DFT results

[DFT (LDA)] CsLiFeS2 in Cmme, As substituting for S, 1 in 12 (remark: doubtful: it includes the strain energy of another functional's geometry): substitution energy E_sub = 2.27 eV